LaYAgCu (P4mm), (110) surface, 7.5 Å film | r²SCAN | density of states within about 0.2 eV of the Fermi level 0.852 states/eV per atom
InGaTe(112̄0) slab (P3m1), 8.3 Å thick film | GGA-PBEsol | density of states within about 0.2 eV of the Fermi level 0.291 states/eV per atom